{"formula": "orthorhombic ordered Cd0.5Zn0.5PbO2", "sg": "Imm2", "case": "at 5 GPa", "xc": "DFT (r2SCAN)", "calculated minimum direct energy gap [eV]": 1.649}
{"formula": "alpha-As2Te3", "sg": "C2/m", "case": "+3% uniaxial strain along [001]", "expt.": "unstrained As2Te3 (C2/m): band gap = 1.0 eV (298 K)", "xc": "PBEsol+D3(BJ)", "calculated electronic band gap [eV]": 0.40}
{"formula": "L10 VRh", "case": "+1.12% shear strain between [110] and [001]", "xc": "DFT (r2SCAN)", "calculated electronic band gap [eV]": 0.00}
{"formula": "rhombohedral Cd2Ga2O5", "sg": "R3m", "case": "+3.6% shear strain between [0001] and [11-20]", "xc": "DFT (r2SCAN)", "calculated electronic band gap [eV]": 0.34}
{"formula": "trigonal CsRbSnF6", "sg": "P312", "xc": "DFT (r2SCAN)", "electron effective mass [m_e]": 0.67}
{"formula": "rhombohedral AgAu3Ga4O8", "sg": "R-3m", "case": "on the lattice of AgAu3In4O8", "xc": "hybrid DFT (HSE06)", "calculated minimum direct energy gap [eV]": 0.820}
{"formula": "tetragonal TiAu2Ga", "sg": "P4/mmm", "xc": "SevenNet-l3i5 (machine-learned potential)", "remark": "doubtful: it relaxed to a cell whose proportions differ from the given one's by over 8%", "single-crystal elastic constant C11 [GPa]": 106.2, "single-crystal elastic constant C12 [GPa]": 99.69, "single-crystal elastic constant C13 [GPa]": 70.61, "single-crystal elastic constant C33 [GPa]": 76.17, "single-crystal elastic constant C44 [GPa]": -9.84}
{"formula": "monoclinic ZrTaSi3C5", "sg": "Cm", "xc": "DFT (r2SCAN)", "mean distance between the zirconium site and the 4 closest atoms [angstrom]": 2.192}